Task: estimate the r2SCAN meta-GGA result for Sc2Mg2Ag (space group I4/mmm) (remark: metallic, and in good metals electrons carry most of the heat).
Answer: electronic thermal conductivity κ_e at 300 K estimated using the Wiedemann-Franz law 24 W/(m·K), K/G 1.81, compressional wave velocity 5.15 km s⁻¹, S-wave velocity V_S 2.91 km s⁻¹, average speed of sound 3.23 km s⁻¹, T_Debye 344 K and minimal lattice thermal conductivity (k_min) 0.78 W/(m·K)